DFT results

extra Zn atom in organosilicate glass (SiCOH) with one methyl group to each Si, averaged over cells with only the lowest-energy site of each counted by PBEsol on r2SCAN geometries (remark: not checked against measurements; the glass is a bond-switching model) => transition level above valence band (+2/0) 1.59 eV
monoclinic HfO2 (P21/c), interstitial N, net spin 1 μB at charge 0 and 0 μB at charge -1 by HSE06 => transition level above valence band (0/-1) 2.59 eV, transition level below conduction band (0/-1) 3.13 eV
Cd substitutional at the Sn site of freestanding single-layer 1T-SnSe2 by r2SCAN+rVV10 (remark: such values missed their lab check) => transition level above valence band (0/-1) 0.73 eV, transition level below conduction band (0/-1) 0.37 eV, transition level relative to the vacuum level (0/-1) -5.60 eV, transition level above valence band (-1/-2) 1.32 eV, transition level below conduction band (-1/-2) -0.22 eV, transition level relative to the vacuum level (-1/-2) -5.01 eV
CaF2 (Fm-3m), interstitial C by r2SCAN with HSE06 band edges (remark: a lower state may be missing; the host's gap may be too narrow) => transition level above valence band (+2/+1) 3.33 eV, transition level below conduction band (+2/+1) 6.11 eV, transition level above valence band (+1/0) 4.61 eV, transition level below conduction band (+1/0) 4.84 eV, transition level above valence band (0/-1) 6.74 eV, transition level below conduction band (0/-1) 2.71 eV
sapphire (aluminium oxide), C_Al–F_O, minimum-energy configuration at every charge state by r2SCAN (remark: not checked against measurements) => transition level above valence band (+1/0) 3.95 eV, pressure coefficient of the transition level's height above the valence band (+1/0) 6 meV/GPa, pressure coefficient of the transition level's depth below the conduction band (+1/0) 44 meV/GPa
β-trisilicon tetranitride, C_Si–O_N, minimum-energy configuration at every charge state by HSE06 (remark: not checked against measurements) => transition level above valence band (+1/0) 3.25 eV, pressure coefficient of the transition level's height above the valence band (+1/0) 4 meV/GPa, pressure coefficient of the transition level's depth below the conduction band (+1/0) 10 meV/GPa
c-boron nitride, Sb_B center by HSE06 (remark: the host's gap may be too narrow) => transition level above valence band (+2/+1) 3.92 eV, transition level below conduction band (+2/+1) 1.87 eV, transition level above valence band (+1/0) 4.65 eV, transition level below conduction band (+1/0) 1.14 eV
monoclinic ordered Sc0.125Al0.875N (Cm, no. 8), Na_i center, atomically ordered alloy by HSE06 (remark: a lower state may be missing; the carriers may be the host's own; the host's gap may be too narrow; this method missed its lab check) => transition level above valence band (+1/0) 5.00 eV, transition level below conduction band (+1/0) 0.37 eV
HfZrO4 (Pc), interstitial O, an ordered alloy, in its lowest form at each charge by r2SCAN (remark: not checked against measurements) => transition level above valence band (0/-2) 1.47 eV, pressure coefficient of the transition level's height above the valence band (0/-2) 2 meV/GPa, pressure coefficient of the transition level's depth below the conduction band (0/-2) 11 meV/GPa
ferroelectric LiNbO3 (R3c), Ru on Li's site by G₀W₀@r2SCAN + r2SCAN relaxation energies (remark: less sure for a partly filled d or f shell; an unsure finite-size correction; the carriers may be the host's own; a charge may not be stable; the host's gap is unsure; not converged with the cell's size; not checked against measurements) => transition level above valence band (+7/+6) 0.47 eV
yttrium aluminum garnet (Y3Al5O12), C_Y center by G₀W₀@r2SCAN + r2SCAN relaxation energies (remark: the host's gap may be too narrow; not converged with the cell's size; not checked against measurements) => transition level above valence band (+1/0) 4.04 eV, transition level above valence band (0/-1) 4.44 eV, transition level above valence band (-1/-2) 5.83 eV
monoclinic ordered In0.125Al0.875N (Cm, no. 8), Ge_In center, atomically ordered alloy by r2SCAN with HSE06 band edges + a hydrogenic model with r2SCAN's band mass (remark: the host's gap may be too narrow; this method missed its lab check) => transition level above valence band (+1/0) 4.48 eV, transition level below conduction band (+1/0) 0.05 eV
elemental silicon, Au_Si–In_Si, total magnetic moment 1 μB for q = -1 and 0 μB for q = -2 by HISS (remark: this method missed its lab check) => transition level above valence band (-1/-2) 1.28 eV, transition level below conduction band (-1/-2) 0.14 eV
2H-MoS2 (P63/mmc), interstitial Co by HSE06 (remark: a lower state may be missing; less sure for a partly filled d or f shell; this method missed its lab check) => transition level above valence band (+1/0) 1.08 eV, transition level below conduction band (+1/0) 0.37 eV
ZnInGaO4 (R3m), Ti on Ga's site by HSE06 + a hydrogenic model with r2SCAN's band mass (remark: less sure for a partly filled d or f shell; the host's gap may be too narrow; this method missed its lab check) => transition level above valence band (+1/0) 3.01 eV, transition level below conduction band (+1/0) 0.03 eV
OH at the S site of a free-standing CdI2-type (1T) ZrS2 monolayer by rev-vdW-DF2 (remark: depends on the cell's size; such values missed their lab check) => transition level above valence band (0/-1) 1.73 eV, transition level below conduction band (0/-1) -0.59 eV, transition level relative to the vacuum level (0/-1) -4.86 eV